Calculated properties

Task: estimate the DFT (r2SCAN) result for Li2Th2As3O (P4/nmm).
Answer: DOS at EF with SOC 0.14 per eV per atom